DFT results

When the Zn 2p3/2 XPS peak of ZnBe2S3 in Fdd2 is calculated with hybrid DFT (HSE06), the binding energy with respect to the top of the valence band is 1017.77 eV.
We ran DFT (r2SCAN) on matteuccite (NaHSO4·H2O) and found that its vibrational Helmholtz energy A_vib at 50 K is 154 meV atom⁻¹, its vibrational Helmholtz energy A_vib at 100 K is 152 meV atom⁻¹, its vibrational Helmholtz energy A_vib at 200 K is 143 meV atom⁻¹, its vibrational Helmholtz energy A_vib at 298 K is 129 meV atom⁻¹, its vibrational Helmholtz energy A_vib at 600 K is 58 meV atom⁻¹ and its vibrational Helmholtz energy A_vib at 1000 K is -80 meV atom⁻¹.
We ran HSE06+SOC on holes in Y6NiBr10 in P-1 and found that its thermoelectric power (TEP) at 900 K with doping of 1e+18 per cubic centimetre is -170 μV K⁻¹, its thermoelectric power (TEP) at 900 K with doping of 1e+19 per cubic centimetre is 423 μV K⁻¹, its thermoelectric power (TEP) at 900 K with doping of 1e+20 per cubic centimetre is 317 μV K⁻¹ and its thermoelectric power (TEP) at 900 K with doping of 1e+21 per cubic centimetre is 127 μV K⁻¹.
As measured, BeH2 (phase not stated) has a refractive index of 1.648 (at 589 nm). We ran hybrid DFT (HSE06) on alpha-BeH2 in Ibam and found that its optical dielectric constant is 3.11, its refr. index is 1.76, its linear birefringence is 0.041, its below-gap reflectance is 0.076 and its electronic part of the polarisability (αel) is 2.30 Å³ per formula unit.